Computed values

a free-standing (101) slab of tetragonal (P42/nmc) Hf₀.₅Zr₀.₅O₂ with 5 cation layers (indices in the a, b, c = 3.6, 3.6, 5.2 Å setting, Hf/Zr alternating plane by plane, after adsorption of 1 NH₃ per side per 45 Å² cell) was studied in PBEsol on r2SCAN+rVV10 geometries (remark: not checked against measurements; the bare film is only metastable; it may have no barrier to the lower form; only metastable), where its E_ads per NH₃ on the clean slab (negative if exothermic) equals -1.298 eV.